PBEsol predicts that ZnFeO<sub>2</sub> (P4/mmm) has a density of states within about 0.2 eV of the Fermi level of 0.464 states/eV per atom, a mean Fermi velocity of 3.999 10⁵ m/s, a spin polarisation near the Fermi level of -56.16 % and a largest spin moment on one atom of 2.449 μB.
MACE-MPA-0 (machine-learned potential) gives SmSbTe (P4/nmm) a volume of 29.5 Å³ per atom.